crystal & symmetry & case & functional & a$_{iso}$(¹⁴N) [MHz] & ¹⁴N dipolar HFCC A$_{dip}$ (A∥ = A$_{iso}$ + 2A_dip) [MHz] & quadrupolar coupling constant C$_{Q}$ for nitrogen-14 [MHz] & Voronoi spin population of the atom [electrons] \\
\hline
wurtzite AlN & P63mc & Li on Al's site next to Zn on Al's site, charge -1, spin 1, about Cs symmetry, nucleus: N with 2 Al at 1.86 Å, 1 Zn at 1.98 Å and 1 Li at 2.15 Å, 3.49 Å from the atom with the most spin & DD-PBE0 on HSE06 geometries & 9.97 & 16.9 & 5.45 & 0.733 \\